{"compound": "uncovered (111) face of rhodium", "system": "surface Rh atom (bonded to 9 Rh, and to Cl of the adsorbate; level with the adsorbate-free surface's top heavy atom; one of 4 alike) beside reacted SiMe2Cl2 (split into C2H6ClSi (on Rh) and Cl (on Rh)), θ = 1.01 nm⁻²", "method": "r2SCAN ΔSCF on r2SCAN+rVV10 geometries", "remark": "its lab check passed, but had no case like this; other products may be lower", "rhodium 3d5/2 electron binding energy below the Fermi level after calibration against a single experimental peak [eV]": 306.89, "rhodium 3d5/2 core-electron binding energy shift (ΔCEBE) from the same level in the substrate [eV]": -0.33, "initial-state component of the Rh 3d5/2 binding energy shift with respect to the substrate line [eV]": -0.39, "final-state term of ΔEB(Rh 3d5/2) relative to the substrate peak [eV]": 0.06}